Simulation summary

Ga₂GeSe in I4̄2d
functional: r²SCAN+rVV10
highest AO figure of merit for longitudinal acoustic waves: 65.20 10⁻¹⁵ s³/kg
maximum Brillouin figure of merit n⁷p²/(ρv): 1511.6 10⁻⁹ m² s/kg
pressure coefficient of the mean refractive index: -27.63 10⁻³ per GPa
highest photoelastic stress coefficient: 28.49 per TPa

La₄Ir₂Se in R3̄m
functional: r²SCAN
energy width of the hyperbolic regime: 0.00 eV
C*: 11
L* value: 62
a*: 6
yellowness (b*): -9
flat-surface solar absorptance: 52 %

Bi₃AsTe₆ in R3m
functional: r²SCAN, of the electrons alone, at long wavelengths
linear birefringence: 1.197
refraction index: 5.411

NpIr₂ in Fd3̄m
functional: r²SCAN
shear modulus of elasticity: 91 GPa
E: 239 GPa

Bi4Te in P-3m1
functional: r²SCAN+rVV10
phonon mean free path at 50% cumulative lattice thermal conductivity at room temperature (BTE, r2SCAN): 18.1 nm
four-phonon contribution to the total scattering rate of heat-carrying phonons at room temperature (BTE, r2SCAN): 22.1 %

Sr₃Mg₇Ga₄ (001) in C2/m
functional: r²SCAN
work function φ: 3.3 eV

SrLaMnSbO6 in Pc
functional: HSE06
theoretical Eg^dir: 3.01 eV

Mn₃Fe₃Ga₂ in Pmmm, gap: HSE06, wavelength: 248, period: 100, width: 30, height: 150
functional: an index that was given by hand
remark: with an index that was given by hand
wire-grid polarizer extinction ratio at 248 nm: 20.8 dB
wire grid polarizer transmission (248 nm): 44 %
index of refraction of the film at 248 nm: 1.47
optical constant k of the film at 248 nm: 2.04

Al2TiO5 in Pnma
functional: DD-r²SCANH
Eg^dir − Eg (DD-r2SCANH): 0.00 eV

Fe₄CoGe (111) in P4/mmm
functional: PBEsol
surface energy per unit area: 2.4 J/m2

Ag₂GeS₃ (100) in Cmc2₁
functional: r²SCAN+rVV10
surface energy per unit area: 0.3 J/m2

stannite Cu₂CdSnS₄ (001) in I4̄2m
functional: r²SCAN
surface energy per unit area: 0.3 J/m2

Cu₂CdSiSe₂S₂ in C2
functional: r²SCAN
cell volume per atom: 21 Å³/atom

TmIr₃Ge₇ in R3̄c
functional: r²SCAN
formation energy from the elements: -0.5 eV atom⁻¹

HfFe₆Ga₆ in Immm
functional: r²SCAN
shear modulus of elasticity: 77 GPa
E: 195 GPa

zircon TbVO₄ (100)
functional: r²SCAN
surface energy per unit area: 0.7 J/m2